Relaxed structures from a DFT study of interstitial H near the interface of SiO2 on Si(001) (model 2)

They can include metastable forms and reference structures, such as a clean host or a free molecule. Learned potentials proposed many of the starting structures, and made any amorphous part.

A periodic cell (H7O84Si167, charge -1), relaxed in r2SCAN:
258
Lattice="12.1738 0 0 0 12.1738 0 0.0833 -0.0539 29.9199" pbc="T T T"
H 12.126 8.18 0.053
Si 9.072 6.952 0.196
Si 7.029 10.755 0.53
Si 4.116 5.253 0.67
O 7.855 7.936 0.651
Si 0.941 0.413 0.817
O 8.611 5.575 0.912
H 3.536 1.239 1.104
Si 10.068 3.013 1.089
O 3.862 6.803 1.056
Si 11.166 7.757 1.089
O 2.048 11.424 1.144
Si 4.921 1.768 1.219
Si 0.032 4.102 1.221
Si 10.913 11.648 1.252
Si 7.319 8.844 1.931
O 2.987 9.101 1.883
Si 6.151 0.055 2.21
Si 8.737 4.595 2.223
Si 1.139 2.337 2.3
Si 4.74 3.762 2.374
Si 3.542 7.652 2.417
Si 9.925 1.152 2.48
Si 12.056 6.071 2.466
Si 10.995 9.658 2.46
Si 2.516 10.565 2.457
Si 6.745 4.274 3.535
Si 5.591 7.999 3.503
Si 7.934 0.659 3.636
Si 9.034 9.187 3.616
Si 4.359 11.494 3.615
Si 2.961 3.004 3.685
Si 1.799 6.676 3.707
Si 10.272 5.455 3.82
Si 0.638 10.221 3.829
Si 11.651 1.81 3.877
Si 6.132 6.125 4.899
Si 3.684 1.159 4.977
Si 7.312 2.475 4.992
Si 9.638 7.346 5.044
Si 4.944 9.71 5.019
Si 8.495 10.989 5.02
Si 2.393 4.838 5.056
Si 0.052 12.103 5.133
Si 10.971 3.651 5.161
Si 1.223 8.428 5.173
Si 4.294 5.476 6.314
Si 1.904 0.552 6.42
Si 5.491 1.824 6.355
Si 9.113 3.026 6.433
Si 7.858 6.7 6.409
Si 11.5 7.878 6.435
Si 3.107 9.087 6.408
Si 6.71 10.35 6.412
Si 10.339 11.533 6.41
Si 0.618 4.264 6.49
Si 6.095 0.001 7.744
Si 4.886 3.654 7.722
Si 9.738 1.183 7.773
Si 1.261 2.388 7.768
Si 8.501 4.868 7.769
Si 12.143 6.082 7.825
Si 3.685 7.267 7.756
Si 7.285 8.522 7.783
Si 10.937 9.716 7.786
Si 2.486 10.909 7.785
Si 7.914 0.569 9.123
Si 11.599 1.765 9.112
Si 3.072 3.028 9.122
Si 6.691 4.244 9.134
Si 1.838 6.703 9.13
Si 9.116 9.11 9.143
Si 0.621 10.311 9.12
Si 4.297 11.557 9.134
Si 10.319 5.452 9.162
Si 5.469 7.909 9.151
Si 3.67 1.192 10.498
Si 7.288 2.381 10.472
Si 10.966 3.586 10.456
Si 2.452 4.863 10.468
Si 6.102 6.089 10.496
Si 9.737 7.306 10.512
Si 1.235 8.519 10.523
Si 4.874 9.747 10.519
Si 8.507 10.928 10.513
Si 12.182 12.112 10.506
Si 9.146 2.931 11.788
Si 0.611 4.241 11.798
Si 4.28 5.462 11.84
Si 1.849 0.535 11.856
Si 5.482 1.789 11.878
Si 7.918 6.716 11.87
Si 11.565 7.913 11.88
Si 3.05 9.165 11.894
Si 6.69 10.345 11.896
Si 10.342 11.506 11.876
Si 8.557 4.792 13.05
Si 1.237 2.401 13.112
Si 9.681 1.13 13.238
Si 4.906 3.641 13.206
Si 12.179 6.057 13.182
Si 3.702 7.314 13.178
Si 7.323 8.556 13.281
Si 10.953 9.716 13.305
Si 6.031 12.135 13.292
Si 2.431 10.941 13.355
Si 11.584 1.803 14.445
Si 3.042 3.012 14.482
Si 6.805 4.251 14.48
Si 10.297 5.408 14.462
Si 1.851 6.736 14.473
Si 5.492 7.897 14.605
Si 7.837 0.553 14.667
Si 9.136 9.153 14.719
Si 0.555 10.374 14.729
Si 4.253 11.535 14.769
Si 2.575 4.916 15.733
Si 10.978 3.596 15.801
Si 6.436 6.107 15.835
Si 7.352 2.498 15.93
Si 9.439 7.091 15.873
Si 12.124 0.15 16.005
Si 3.671 1.321 15.992
Si 1.094 8.421 15.963
Si 4.838 9.601 16.108
Si 8.463 10.964 16.17
O 7.93 6.609 16.467
Si 4.68 4.799 16.769
Si 0.628 4.474 16.967
Si 11.493 7.287 17.143
Si 10.082 0.265 17.245
Si 9.345 2.599 17.198
Si 1.774 0.897 17.327
Si 5.512 2.046 17.32
H 3.555 7.087 17.253
Si 3.07 8.494 17.302
Si 6.74 9.867 17.538
O 12.17 5.869 17.604
O 6.144 0.609 17.891
H 2.123 11.929 18.213
Si 1.391 2.952 18.535
O 11.321 8.07 18.555
O 9.166 3.353 18.682
O 5.236 2.699 18.835
Si 4.292 4.033 18.889
O 2.911 8.8 18.914
Si 6.029 11.57 18.933
O 2.769 3.525 19.202
O 9.88 10.158 19.195
Si 7.256 8.314 19.321
O 6.261 7.017 19.443
Si 10.473 11.652 19.399
O 8.826 7.823 19.46
Si 10.224 8.638 19.571
O 4.527 11.498 19.579
O 0.299 2.84 19.742
O 12.039 11.666 19.879
O 4.744 4.934 20.159
O 7.056 11.708 20.191
Si 8.868 3.215 20.269
O 7.85 1.992 20.524
Si 2.944 8.463 20.495
H 6.973 9.126 20.532
O 9.628 0.097 20.643
Si 5.326 6.36 20.608
O 2.308 0.078 20.794
O 4.07 7.356 20.895
Si 3.676 11.374 20.942
Si 8.085 0.467 20.997
O 8.181 4.522 20.954
O 1.46 8.029 20.975
O 10.958 8.676 21.004
O 10.239 2.916 21.078
Si 11.833 2.733 21.21
Si 0.738 12.112 21.18
O 3.319 9.832 21.259
Si 12.207 7.945 21.727
O 0.124 1.3 21.801
O 11.777 6.39 21.769
O 6.251 6.023 21.92
O 4.57 11.872 22.191
O 0.155 3.857 22.25
Si 7.291 4.824 22.286
O 0.678 10.974 22.306
H 7.885 0.307 22.441
O 6.55 3.45 22.761
Si 12.028 5.289 22.909
O 0.099 8.633 23.207
O 8.222 5.255 23.556
Si 12.225 10.215 23.567
O 1.154 5.78 23.716
Si 4.592 0.063 23.754
O 4.932 1.632 23.832
O 10.717 10.775 23.784
O 10.803 5.311 23.951
Si 6.109 2.681 24.116
O 3.139 11.918 24.397
Si 9.414 4.817 24.568
O 5.71 11.424 24.583
O 9.541 3.204 24.707
O 7.332 1.873 24.827
O 8.208 10.67 24.766
O 6.32 8.91 24.942
O 0.961 10.501 24.886
O 3.238 5.213 25.026
O 5.591 6.392 24.962
Si 9.73 11.122 25.016
O 5.528 3.788 25.13
O 9.672 0.565 25.223
Si 1.652 5.403 25.187
Si 6.721 10.427 25.326
Si 8.839 1.942 25.428
Si 4.746 5.13 25.517
Si 2.392 10.989 25.479
O 0.971 3.98 25.61
Si 6.052 7.637 25.88
O 3.322 9.722 25.87
O 9.204 5.488 26.036
O 1.283 6.624 26.193
O 10.31 10.202 26.215
O 2.918 2.463 26.564
O 7.392 7.277 26.71
O 0.458 1.562 26.82
Si 1.382 2.917 26.77
O 4.875 7.945 26.945
O 2.164 11.768 26.877
O 8.788 2.256 27.013
O 6.655 10.576 26.958
O 4.727 5.201 27.135
H 3.632 2.676 27.175
Si 8.288 6.046 27.25
Si 3.734 9.024 27.282
O 12.019 8.509 27.485
Si 1.097 7.441 27.581
Si 11.132 9.885 27.559
Si 0.915 0.236 27.669
O 7.308 4.84 27.741
O 12.018 11.213 27.846
O 2.428 8.315 27.918
O 5.437 2.945 28.079
O 1.144 3.703 28.147
Si 5.778 4.537 28.153
O 5.505 0.323 28.261
O 4.407 10.091 28.313
Si 5.829 10.895 28.346
O 9.284 0.163 28.483
Si 8.887 1.735 28.524
O 9.162 6.599 28.504
O 0.936 6.29 28.73
O 10.006 9.797 28.747
Si 5.87 1.7 29.04
O 1.286 0.744 29.165
O 7.466 1.843 29.283
Si 1.321 4.797 29.301
O 9.893 2.652 29.395
O 5.508 5.14 29.62
Si 9.395 11.104 29.573
O 2.896 4.724 29.744

A periodic cell (H7O84Si167, charge -1), relaxed in r2SCAN:
258
Lattice="12.1738 0 0 0 12.1738 0 0.0833 -0.0539 29.9199" pbc="T T T"
H 12.108 8.191 0.052
Si 9.058 6.973 0.214
Si 7.014 10.763 0.547
Si 4.084 5.26 0.665
O 7.837 7.95 0.669
Si 0.924 0.422 0.807
O 8.595 5.591 0.919
H 3.517 1.249 1.106
Si 10.042 3.024 1.09
O 3.826 6.81 1.052
Si 11.152 7.776 1.094
O 2.032 11.438 1.141
Si 4.902 1.778 1.217
Si 12.176 4.117 1.228
Si 10.896 11.661 1.252
Si 7.298 8.86 1.946
O 2.967 9.119 1.881
Si 6.133 0.073 2.215
Si 8.716 4.611 2.228
Si 1.117 2.351 2.291
Si 4.719 3.777 2.368
Si 3.517 7.667 2.411
Si 9.904 1.166 2.477
Si 12.037 6.09 2.468
Si 10.979 9.678 2.464
Si 2.497 10.583 2.456
Si 6.72 4.298 3.531
Si 5.565 8.019 3.502
Si 7.913 0.685 3.636
Si 9.015 9.214 3.62
Si 4.335 11.519 3.614
Si 2.937 3.026 3.676
Si 1.776 6.7 3.707
Si 10.251 5.483 3.82
Si 0.618 10.248 3.828
Si 11.629 1.834 3.87
Si 6.108 6.15 4.895
Si 3.658 1.187 4.973
Si 7.29 2.504 4.988
Si 2.371 4.861 5.048
Si 9.618 7.376 5.043
Si 4.918 9.735 5.012
Si 8.472 11.018 5.018
Si 0.029 12.132 5.129
Si 10.952 3.68 5.154
Si 1.199 8.456 5.168
Si 5.467 1.856 6.346
Si 4.267 5.506 6.306
Si 1.874 0.592 6.416
Si 9.091 3.064 6.425
Si 7.834 6.734 6.402
Si 11.478 7.917 6.433
Si 3.079 9.124 6.399
Si 6.681 10.385 6.401
Si 10.314 11.57 6.403
Si 0.595 4.299 6.483
Si 6.071 0.037 7.734
Si 4.86 3.686 7.712
Si 3.652 7.303 7.738
Si 9.716 1.224 7.762
Si 1.23 2.429 7.769
Si 8.479 4.907 7.762
Si 12.121 6.12 7.816
Si 7.255 8.56 7.768
Si 10.914 9.759 7.781
Si 2.462 10.95 7.772
Si 7.894 0.613 9.106
Si 11.564 1.81 9.117
Si 3.046 3.07 9.115
Si 6.662 4.288 9.118
Si 1.808 6.752 9.121
Si 5.431 7.956 9.123
Si 9.083 9.155 9.125
Si 0.6 10.366 9.112
Si 4.267 11.605 9.122
Si 10.296 5.498 9.153
Si 12.179 -0.007 10.51
Si 3.643 1.238 10.496
Si 7.256 2.424 10.451
Si 10.924 3.635 10.459
Si 2.422 4.911 10.452
Si 6.058 6.139 10.463
Si 9.701 7.354 10.491
Si 1.204 8.575 10.51
Si 4.842 9.791 10.493
Si 8.501 10.981 10.492
Si 9.089 2.984 11.79
Si 0.583 4.29 11.781
Si 4.24 5.534 11.824
Si 7.863 6.782 11.827
Si 6.665 10.414 11.841
Si 1.838 0.597 11.885
Si 5.458 1.841 11.867
Si 11.521 7.983 11.857
Si 3.017 9.228 11.878
Si 10.347 11.534 11.867
Si 8.433 4.855 13.028
Si 1.231 2.484 13.135
Si 12.104 6.11 13.122
Si 9.7 1.17 13.198
Si 4.856 3.705 13.182
Si 3.666 7.385 13.161
Si 7.305 8.64 13.216
Si 5.994 0.005 13.256
Si 10.961 9.764 13.34
Si 2.429 10.989 13.373
Si 11.578 1.856 14.443
Si 10.198 5.461 14.374
Si 1.767 6.8 14.4
Si 3.035 3.101 14.525
Si 6.711 4.301 14.511
Si 5.471 8.071 14.538
Si 7.859 0.53 14.566
Si 9.097 9.199 14.696
Si 0.59 10.39 14.791
Si 4.274 11.529 14.779
Si 10.902 3.679 15.729
Si 2.465 5.034 15.733
Si 7.39 2.45 15.809
Si 6.323 6.264 15.762
Si 9.361 7.125 15.818
Si 12.141 0.21 16.009
Si 3.646 1.343 15.97
Si 1.058 8.374 16.016
Si 4.671 9.581 16.187
Si 8.446 11.007 16.155
O 7.839 6.674 16.406
Si 0.368 4.886 16.869
Si 4.24 6.049 16.988
Si 11.466 7.045 17.007
Si 9.331 2.607 17.15
Si 10.088 0.283 17.213
Si 5.579 2.009 17.187
Si 1.76 1.022 17.362
Si 6.659 9.995 17.488
Si 2.792 7.814 17.624
O 5.473 3.386 18.052
H 1.869 6.751 18.243
O 5.97 0.877 18.279
O 0.509 4.133 18.332
H 2.136 12.074 18.259
O 9.075 3.337 18.621
Si 4.376 4.432 18.623
O 11.312 7.383 18.615
O 10.641 9.931 18.747
Si 1.545 2.965 18.784
O 3.03 3.58 18.908
O 3.125 8.626 19.038
Si 5.96 11.614 19.01
Si 10.66 11.482 19.243
Si 7.292 8.484 19.303
O 8.881 8.076 19.387
Si 10.448 8.474 19.421
O 6.369 7.128 19.462
O 4.48 11.387 19.656
O 12.141 11.835 19.839
O 4.929 4.973 20.047
Si 9.096 3.07 20.217
O 1.077 2.64 20.296
O 6.978 11.692 20.275
H 7.003 9.239 20.545
O 9.614 11.661 20.48
O 8.233 1.761 20.566
Si 5.504 6.366 20.618
Si 3.061 8.331 20.629
O 10.622 2.776 20.654
O 11.107 8.57 20.891
O 2.343 0.005 20.969
Si 8.244 0.201 20.979
O 8.463 4.309 21.061
O 4.24 7.288 21.073
O 1.581 7.841 21.088
Si 3.69 11.271 21.052
Si 0.752 12.048 21.246
Si 12.053 2.599 21.365
O 3.333 9.733 21.381
Si 0.095 7.814 21.728
O 6.485 5.922 21.846
O 11.786 6.267 21.788
O 0.079 1.132 22.03
O 0.594 10.768 22.196
Si 7.45 4.691 22.28
O 4.64 11.771 22.259
H 8.148 0.052 22.433
O 12.176 3.725 22.501
O 6.616 3.356 22.706
Si 12.013 5.24 23
O 12.23 8.507 23.213
Si 12.197 10.098 23.532
O 8.272 5.145 23.611
O 1.187 5.73 23.726
Si 4.616 0.03 23.804
O 4.97 1.6 23.842
O 10.705 10.688 23.783
Si 6.165 2.639 24.088
O 10.828 5.38 24.08
O 3.141 11.903 24.407
Si 9.462 4.778 24.648
O 5.708 11.424 24.694
O 7.403 1.849 24.793
O 9.646 3.166 24.755
O 0.971 10.443 24.813
O 8.209 10.662 24.795
O 5.588 6.392 24.931
O 3.269 5.144 25.018
O 6.333 8.899 24.973
Si 9.744 11.079 25.021
O 5.6 3.781 25.077
O 9.723 0.524 25.227
Si 1.689 5.37 25.2
Si 8.896 1.905 25.431
Si 6.736 10.408 25.381
Si 4.788 5.1 25.483
Si 2.374 10.948 25.454
O 0.993 3.96 25.637
Si 6.045 7.613 25.884
O 3.309 9.689 25.864
O 9.204 5.433 26.108
O 1.333 6.604 26.197
O 10.312 10.161 26.224
O 2.902 2.405 26.637
O 7.371 7.225 26.721
O 0.438 1.539 26.818
Si 1.369 2.889 26.799
O 4.862 7.918 26.945
O 2.117 11.719 26.851
O 8.786 2.219 27.012
O 6.692 10.536 27.015
O 4.772 5.177 27.1
H 3.624 2.688 27.208
Si 8.28 6.022 27.294
Si 3.727 9.005 27.28
O 12.019 8.486 27.484
Si 1.102 7.423 27.58
Si 11.124 9.856 27.574
Si 0.895 0.21 27.662
O 7.324 4.811 27.812
O 2.424 8.303 27.933
O 11.996 11.193 27.865
O 5.426 2.932 28.084
O 1.1 3.675 28.171
Si 5.779 4.522 28.164
O 5.494 0.305 28.263
O 4.403 10.074 28.306
Si 5.824 10.878 28.369
O 9.277 0.148 28.49
Si 8.875 1.719 28.529
O 9.153 6.622 28.525
O 0.912 6.276 28.725
O 9.995 9.777 28.762
Si 5.857 1.684 29.041
O 1.278 0.73 29.152
O 7.453 1.825 29.283
Si 1.291 4.787 29.306
O 9.871 2.65 29.397
O 5.471 5.148 29.612
Si 9.383 11.091 29.581
O 2.869 4.72 29.738

A periodic cell (H7O84Si167, net moment 1 μB), relaxed in r2SCAN:
258
Lattice="12.1738 0 0 0 12.1738 0 0.0833 -0.0539 29.9199" pbc="T T T"
H 12.114 8.196 0.051
Si 9.06 6.979 0.216
Si 7.013 10.767 0.545
Si 4.08 5.265 0.662
O 7.839 7.957 0.67
Si 0.923 0.426 0.803
O 8.594 5.599 0.923
H 3.512 1.252 1.116
Si 10.041 3.029 1.088
O 3.823 6.815 1.051
Si 11.155 7.782 1.091
O 2.032 11.444 1.141
Si 4.897 1.781 1.216
Si 12.175 4.122 1.224
Si 10.896 11.666 1.251
Si 7.299 8.867 1.943
O 2.967 9.124 1.883
Si 6.133 0.078 2.212
Si 8.716 4.616 2.228
Si 1.116 2.356 2.287
Si 4.718 3.782 2.364
Si 3.517 7.672 2.408
Si 9.905 1.171 2.476
Si 12.037 6.094 2.464
Si 10.98 9.682 2.462
Si 2.498 10.588 2.454
Si 6.718 4.302 3.527
Si 5.566 8.024 3.498
Si 7.913 0.691 3.632
Si 9.016 9.22 3.616
Si 4.336 11.524 3.611
Si 2.937 3.03 3.671
Si 1.776 6.704 3.704
Si 10.252 5.488 3.817
Si 0.618 10.253 3.825
Si 11.63 1.839 3.867
Si 6.108 6.155 4.89
Si 3.658 1.192 4.969
Si 7.29 2.509 4.984
Si 2.372 4.864 5.043
Si 9.619 7.383 5.038
Si 4.919 9.74 5.008
Si 8.474 11.025 5.013
Si 0.03 12.138 5.125
Si 10.954 3.685 5.15
Si 1.2 8.461 5.163
Si 5.467 1.862 6.341
Si 4.268 5.511 6.3
Si 1.874 0.598 6.412
Si 9.092 3.07 6.419
Si 7.835 6.74 6.394
Si 11.479 7.922 6.427
Si 3.08 9.129 6.393
Si 6.683 10.39 6.395
Si 10.315 11.576 6.399
Si 0.597 4.304 6.478
Si 6.074 0.042 7.728
Si 4.859 3.692 7.706
Si 3.653 7.307 7.731
Si 9.719 1.231 7.756
Si 1.229 2.434 7.764
Si 8.482 4.915 7.753
Si 12.124 6.125 7.808
Si 7.258 8.566 7.76
Si 10.917 9.765 7.774
Si 2.463 10.955 7.766
Si 7.898 0.619 9.099
Si 11.564 1.818 9.114
Si 3.044 3.075 9.109
Si 6.664 4.296 9.107
Si 10.301 5.501 9.144
Si 1.811 6.757 9.114
Si 5.433 7.96 9.114
Si 9.087 9.159 9.116
Si 0.601 10.372 9.105
Si 4.269 11.613 9.113
Si 7.264 2.435 10.438
Si 2.42 4.915 10.447
Si 12.179 -0.002 10.503
Si 3.643 1.243 10.488
Si 10.925 3.643 10.457
Si 6.059 6.145 10.454
Si 9.711 7.358 10.479
Si 1.204 8.58 10.501
Si 4.845 9.797 10.479
Si 8.511 10.985 10.484
Si 5.461 1.863 11.845
Si 9.09 2.991 11.787
Si 0.583 4.298 11.782
Si 4.242 5.534 11.813
Si 7.874 6.775 11.81
Si 6.669 10.417 11.824
Si 1.836 0.607 11.877
Si 11.526 7.986 11.852
Si 3.021 9.238 11.863
Si 10.354 11.536 11.866
Si 8.429 4.858 13.032
Si 1.229 2.49 13.133
Si 12.1 6.117 13.124
Si 3.645 7.386 13.137
Si 6.027 0.03 13.22
Si 9.707 1.176 13.189
Si 4.86 3.713 13.18
Si 7.339 8.644 13.185
Si 10.974 9.764 13.339
Si 2.416 10.99 13.359
Si 11.58 1.856 14.441
Si 10.194 5.462 14.376
Si 1.766 6.801 14.404
Si 3.036 3.109 14.516
Si 6.709 4.299 14.521
Si 5.498 8.009 14.47
Si 7.869 0.544 14.562
Si 9.109 9.197 14.693
Si 4.265 11.626 14.715
Si 0.597 10.393 14.809
Si 10.892 3.673 15.724
Si 2.458 5.031 15.731
Si 7.394 2.45 15.82
Si 6.324 6.261 15.782
Si 9.358 7.127 15.819
Si 12.142 0.215 16.013
Si 3.64 1.375 15.988
Si 1.062 8.363 16.034
Si 4.981 9.726 15.966
Si 8.479 11.021 16.138
O 7.832 6.691 16.419
Si 0.359 4.867 16.863
Si 4.226 6.045 17.007
Si 11.457 7.034 17.015
Si 10.099 0.288 17.229
Si 5.584 2.015 17.197
Si 9.334 2.611 17.161
Si 1.755 1.014 17.374
Si 6.731 10.021 17.538
Si 2.641 7.642 17.749
O 5.486 3.398 18.053
O 5.946 0.88 18.294
O 0.513 4.119 18.325
H 1.753 6.584 18.346
H 2.144 12.056 18.252
O 9.083 3.352 18.622
Si 4.377 4.423 18.637
O 11.315 7.371 18.621
O 10.613 9.914 18.75
Si 1.544 2.953 18.796
O 3.034 3.563 18.9
Si 5.95 11.627 19.039
O 3.058 8.553 19.06
Si 7.306 8.456 19.337
Si 10.649 11.463 19.256
O 8.886 8.039 19.409
Si 10.451 8.458 19.437
O 6.356 7.124 19.473
O 4.47 11.358 19.652
O 12.132 11.807 19.845
O 4.917 4.97 20.06
Si 9.1 3.072 20.22
O 1.079 2.641 20.306
O 6.964 11.696 20.3
O 8.23 1.759 20.539
O 9.596 11.648 20.483
O 10.625 2.759 20.646
Si 5.502 6.356 20.641
H 7.016 9.238 20.558
Si 3.045 8.307 20.672
O 11.121 8.569 20.896
O 2.331 -0.008 20.955
Si 8.241 0.21 20.991
O 8.471 4.306 21.068
O 4.241 7.281 21.095
O 1.576 7.809 21.138
Si 3.678 11.263 21.057
Si 0.744 12.029 21.253
Si 12.05 2.59 21.374
O 3.322 9.724 21.378
O 11.757 6.259 21.805
Si 0.08 7.8 21.764
O 6.493 5.914 21.852
O 0.073 1.119 22.027
O 0.597 10.752 22.205
Si 7.46 4.683 22.294
O 4.631 11.768 22.254
H 8.152 0.082 22.446
O 12.166 3.716 22.505
O 6.626 3.347 22.709
Si 12.006 5.229 23.015
O 12.208 8.504 23.238
O 8.281 5.146 23.617
Si 12.19 10.099 23.55
O 1.188 5.727 23.719
Si 4.611 0.028 23.803
O 4.967 1.597 23.829
O 10.703 10.702 23.785
Si 6.163 2.633 24.092
O 10.834 5.368 24.103
O 3.135 11.899 24.4
Si 9.462 4.772 24.664
O 5.705 11.419 24.684
O 7.396 1.839 24.797
O 9.636 3.16 24.759
O 0.969 10.442 24.823
O 8.206 10.664 24.788
O 5.597 6.388 24.931
O 3.273 5.154 25.01
O 6.332 8.898 24.97
Si 9.739 11.081 25.028
O 5.595 3.778 25.072
O 9.718 0.523 25.24
Si 1.693 5.373 25.197
Si 8.886 1.901 25.441
Si 6.734 10.407 25.378
Si 4.789 5.1 25.482
Si 2.375 10.949 25.46
O 0.999 3.962 25.631
Si 6.048 7.612 25.885
O 3.312 9.691 25.864
O 9.203 5.43 26.119
O 1.332 6.608 26.19
O 10.306 10.154 26.224
O 2.906 2.408 26.633
O 7.374 7.229 26.723
O 0.441 1.541 26.812
Si 1.372 2.891 26.795
O 4.862 7.916 26.941
O 2.121 11.723 26.853
O 8.77 2.223 27.018
O 6.689 10.54 27.01
O 4.771 5.175 27.098
H 3.627 2.688 27.208
Si 8.279 6.026 27.302
Si 3.728 9.003 27.28
O 12.019 8.489 27.482
Si 1.101 7.425 27.575
Si 11.123 9.857 27.573
Si 0.894 0.213 27.659
O 7.323 4.816 27.818
O 2.424 8.302 27.93
O 11.994 11.197 27.856
O 5.428 2.934 28.085
O 1.101 3.677 28.166
Si 5.778 4.523 28.165
O 5.491 0.306 28.263
O 4.405 10.071 28.307
Si 5.821 10.88 28.366
O 9.277 0.152 28.491
Si 8.87 1.72 28.534
O 9.155 6.627 28.529
O 0.908 6.279 28.72
O 9.997 9.78 28.765
Si 5.854 1.684 29.041
O 1.274 0.734 29.15
O 7.449 1.82 29.294
Si 1.289 4.791 29.299
O 9.867 2.654 29.398
O 5.468 5.152 29.612
Si 9.384 11.094 29.579
O 2.865 4.724 29.738
